Computed values

When CsRbBr2F2 (Cmcm, no. 63) is calculated with PET-MAD-S 1.6 (machine-learned potential), the bulk modulus K is 21 GPa.
When the Al(Ga)^0 defect (site 2 of 5) in Ga5Al3Se4S4 (P3m1, no. 156) (48-site supercell) is calculated with PBE0, the calculated largest energy gap near the Fermi level is 2.274 eV and the calculated E_LUMO − E_HOMO is 2.274 eV.
When Cu3AsTe4 (I-42m, no. 121) is calculated with HSE12, the near-Fermi-level density of states (DOS, window half-width ≈ 0.4 eV) is 0.074 states/eV per atom.
When the Mn(Cu) defect in Pt2CuAl (P4/mmm, no. 123) (doped with 25% manganese) is calculated with HSE06 hybrid DFT, the near-Fermi-level density of states (DOS, window half-width ≈ 0.4 eV) is 0.187 states/eV per atom, the DOS spin polarization near E_F is -15.92 %, the net spin magnetization integrated over the cell is 4.39 μ_B and the largest local spin magnetic moment μ_spin is 4.224 μ_B.